crystal  space group  case  method  surface energy σ [J m⁻²]
MgZn4Se5  P3m1  (11-20)-oriented surface, top layer MgZn4Se5, then MgZn4Se5  DFT-r2SCAN  0.38